When KYAg10 in P6/mmm (-1.6% uniaxial strain along [1-100]) is calculated with PBEsol, the density of states within about 0.4 eV of the Fermi energy is 0.410 states/eV per atom, the E_strained − E_unstrained is 1.187 meV per atom and the tension-positive uniaxial stress is -1.195 GPa. When Ru2IrNiSi8 in P2/m is calculated with r2SCAN, the density of states within about 0.4 eV of the Fermi energy is 0.393 states/eV per atom. When the tantalum molybdenum tin sulfide TaMoSn2S8 in Pmm2 (+1% biaxial strain in the (010) plane) is calculated with r2SCAN+D3(BJ), the density of states within about 0.4 eV of the Fermi energy is 0.330 states/eV per atom, the E_strained − E_unstrained is 2.211 meV per atom and the mean in-plane stress (negative in compression) is 1.691 GPa. When HfWN2 in P-6 (+2.25% biaxial strain in the (0001) plane, other dimensions held) is calculated with PBEsol, the density of states within about 0.4 eV of the Fermi energy is 0.170 states/eV per atom, the E_strained − E_unstrained is 24.62 meV per atom and the mean in-plane stress (negative in compression) is 14.80 GPa. When W4SeTe7 in Pm (+3% biaxial strain in the (001) plane) is calculated with r2SCAN+D3(BJ), the density of states within about 0.4 eV of the Fermi energy is 0.282 states/eV per atom, the E_strained − E_unstrained is 23.06 meV per atom and the mean in-plane stress (negative in compression) is 4.622 GPa. We ran PBEsol on the molybdenum chromium nitride Mo2CrN3 in R-3 and found that its density of states within about 0.4 eV of the Fermi energy is 0.598 states/eV per atom, its spin polarisation in the vicinity of the Fermi level is 5.04 % and its maximum local spin moment is 0.442 μ_B. When the niobium tungsten molybdenum carbide NbW2Mo3C6 in P3m1 is calculated with LDA (VWN), the density of states within about 0.4 eV of the Fermi energy is 0.291 states/eV per atom. When Li2PdO2 in C2/m is calculated with PBE, the density of states within about 0.4 eV of the Fermi energy is 0.522 states/eV per atom and the relative energy E_rel (reference: Immm ordering) is 222.8 meV per atom. When the copper iron tin selenide Cu2FeSnSe4 in I-42m (+0.5% biaxial strain in the (001) plane) is calculated with LDA, the density of states within about 0.4 eV of the Fermi energy is 0.448 states/eV per atom and the maximum local spin moment is 2.876 μ_B. When Nb3W3C2N4 in Cm is calculated with r2SCAN, the density of states within about 0.4 eV of the Fermi energy is 0.150 states/eV per atom. When NbW3S7Se in P3m1 (+1.6% uniaxial strain along [11-20], other dimensions held) is calculated with GFN1-xTB (tight binding), the density of states within about 0.4 eV of the Fermi energy is 0.251 states/eV per atom, the E_strained − E_unstrained is 2.429 meV per atom and the tension-positive uniaxial stress is 2.681 GPa. We ran LDA on NbWMo2Ge8 in Pmmm (+1% uniaxial strain along [100]) and found that its density of states within about 0.4 eV of the Fermi energy is 0.298 states/eV per atom. We ran PBEsol on Al5BN3P3 in Cm (at 3 GPa) and found that its density of states within about 0.4 eV of the Fermi energy is 0.077 states/eV per atom. When the tungsten molybdenum rhenium sulfide WMo2ReS8 in Cm is calculated with r2SCAN+D3(BJ), the density of states within about 0.4 eV of the Fermi energy is 0.228 states/eV per atom. When the iron oxide Fe3O4 in Fd-3m is calculated with LDA, the density of states within about 0.4 eV of the Fermi energy is 0.941 states/eV per atom, the spin polarisation in the vicinity of the Fermi level is -83.08 % and the maximum local spin moment is 3.256 μ_B. Measurements on Fe3O4 (Fd-3m) find an ordered moment of 3.82 μB (for Fe, A site, polarized neutron diffraction). We ran optB88-vdW on Hf2Zr3Ti3Si8 in Pmm2 (at 6 GPa) and found that its density of states within about 0.4 eV of the Fermi energy is 0.490 states/eV per atom.